First-principles data

| crystal | space group | case | functional | remark | surface energy [J/m2] |
|---|---|---|---|---|---|
| AgCuZn2 | R-3m | (11-20)-oriented surface, 8.2 Å film | DFT (PBEsol) | - | 1.21 |
| HfTa2MoC3 | R3m | (11-20)-oriented surface, 7.8 Å film | r2SCAN+SOC | doubtful: it includes the strain energy of another functional's geometry | 3.45 |
| PdSn4 | P4/nbm | (100) surface, 12.9 Å film | DFT (PBEsol) | - | 0.84 |
| Co3Si | Pmmn | (100)-oriented surface, 7.9 Å film | HSEsol | doubtful: it includes the strain energy of another functional's geometry | 1.41 |
| Ti2VSi2Ge | Cmmm | (010)-oriented surface, 10.7 Å film | DFT (PBEsol) | - | 1.28 |
| Ti2Co2Al | P4/mbm | (100)-oriented surface, 10.1 Å film | DFT-LDA | doubtful: it includes the strain energy of another functional's geometry | 2.46 |
| Fe2PtPdNi2 | P4/mmm | (101)-oriented surface, 10.2 Å film | MACE-MPA-0 (machine-learned potential) | - | 2.00 |
| Sc2V2O7 | C2/m | (010)-oriented surface, 4.4 Å film | HSE06 hybrid DFT | - | 1.38 |
| Zr3CoGe2 | Pnma | (100)-oriented surface, 5.3 Å film | MACE-MPA-0 (machine-learned potential) | - | 1.67 |
| TaCu | P4/nmm | (110)-oriented surface, 7.9 Å film | r2SCAN+SOC | doubtful: it includes the strain energy of another functional's geometry | 2.36 |
| Hf2Au3 | P4/nmm | (100)-oriented surface, 8.8 Å film | HSE06 hybrid DFT | doubtful: it includes the strain energy of another functional's geometry | 2.05 |
| Pd2Au3CuSn6 | P-3m1 | (10-10)-oriented surface, 7.2 Å film | PET-OMat-S (machine-learned potential) | - | 0.58 |
| CaAuBi | F-43m | (110) surface, 14.5 Å film | DFT (PBEsol) | - | 0.75 |
| AgCu3 | P4/mmm | (110)-oriented surface, 7.6 Å film | BEEF-vdW | doubtful: it includes the strain energy of another functional's geometry | 1.08 |
| SrPt2CuSi2 | P-3m1 | (10-10)-oriented surface, 3.6 Å film | DFT (PBEsol) | - | 1.74 |
| InAl3P4 | Cm | (010)-oriented surface, 9.8 Å film | r2SCAN meta-GGA | - | 0.84 |
| GaAl2P3 | P31m | (10-10) surface, 11.6 Å film | DFT (PBEsol) | - | 0.84 |
| Ti6CoCu | I4/mmm | (100)-oriented surface, 6.3 Å film | r2SCAN meta-GGA | - | 1.95 |
| Mg2Sc2Co | I4/mmm | (001)-oriented surface, 10.0 Å film | r2SCAN meta-GGA | - | 0.84 |
| Hf5Ru4Co | P4/mmm | (101)-oriented surface, 12.5 Å film | DFT (PBEsol) | - | 2.89 |
| ScTe2 | Immm | (001)-oriented surface, 13.5 Å film | r2SCAN meta-GGA | - | 1.29 |
| Na3Tl2Br5 | C2/m | (100)-oriented surface, 18.9 Å film | HSE06 hybrid DFT | - | 0.18 |
| Pt2CuZn | R-3m | (11-20)-oriented surface, 6.9 Å film | DFT (PBEsol) | - | 1.96 |
| MnPd4Cu4 | I4/mmm | (100)-oriented surface, 7.9 Å film | HSE06 hybrid DFT | doubtful: it includes the strain energy of another functional's geometry | 1.70 |